Computed values

r2SCAN meta-GGA gives Be₃SiB₂ (Pn3̄m) (spin-restricted) a density of 2.49 g/cm³, a cohesive energy of 4.76 eV/atom and a states at Fermi level of 0.055 per eV per atom.